We ran PBEsol on cubic metallic lithium (Li) (No. 229) and found that its bulk modulus is 14 GPa. In experiments on it, the bulk modulus is 11.556 GPa (isothermal, piston-cylinder compression).
We ran LDA on tetragonal ordered Si₀.₇₅Ge₀.₂₅ (No. 115) and found that its bulk modulus is 91 GPa.